Simulation summary

crystal & space group & system & experiment & functional & remark & formation enthalpy [eV per atom] \\
\hline
scandium monoarsenide & #194 & wurtzite-type initial configuration & ScAs (Fm-3m): formation enthalpy = -268 kJ/mol (298 K) & DFT-PBEsol & - & -1.2 \\
Ga₅ScN₆ (gallium scandium nitride) & #8 & - & - & DFT-PBE & doubtful: it includes the strain energy of another functional's geometry & -0.6 \\
CuInHf₂O₆ (copper indium hafnium oxide) & #123 & - & - & SevenNet-l3i5 (machine-learned potential) & - & -2.1 \\
LiGaIr₄O₈ (lithium gallium iridium oxide) & #216 & - & - & DFT (LDA) & doubtful: it includes the strain energy of another functional's geometry & -1.1 \\
LiBiPb₂O₆ (lithium bismuth lead oxide) & #123 & - & - & DFT-PBEsol & doubtful: it includes the strain energy of another functional's geometry & -0.8 \\
MgGePAs & #160 & - & - & PET-OMAD-S (machine-learned potential) & - & -0.1 \\
KLaHf2O6 & Pmm2 & - & - & DFT-PBE & - & -3.4 \\
YPd₂Si₂ (yttrium palladium silicide) & #139 & - & - & BLYP & doubtful: it includes the strain energy of another functional's geometry & -0.7 \\